Computed values

At the r²SCAN on HSE06 geometries level, the Sr$_{Hf}$–F$_{O}$ complex in ordered Hf$_{0.5}$Zr$_{0.5}$O$_2$ in Pc (polar orthorhombic phase, Hf and Zr in alternate (001) planes, charge 0, spin 1/2, on the O site with 2 Hf and 1 Zr at a mean 2.11 Å, about C1 symmetry, nucleus: Sr with 1 F at 2.25 Å and 7 O at 2.31 to 3.13 Å, part of the defect, 4.67 Å from the atom with the most spin) (remark: this charge is never the stable one; the defect's images may have set the spin's place; the isotropic part lacks core polarization) shows an a$_{iso}$(⁸⁷Sr) of -5.56 MHz and an axial part (A∥ − A$_{iso}$)/2 of the ⁸⁷Sr hyperfine interaction of -2.78 MHz.

According to r²SCAN on HSE06 geometries, the Sr$_{Hf}$–Sr$_{Hf}$ complex in ferroelectric orthorhombic HfO$_2$ (charge -1, spin 1/2, about C1 symmetry, nucleus: Sr with 8 O at 2.33 to 2.96 Å, part of the defect, 2.33 Å from the atom with the most spin) (remark: the electron may be partly the host's own; the isotropic part lacks core polarization) has an a$_{iso}$(⁸⁷Sr) of -24.2 MHz and an axial part (A∥ − A$_{iso}$)/2 of the ⁸⁷Sr hyperfine interaction of -7.04 MHz.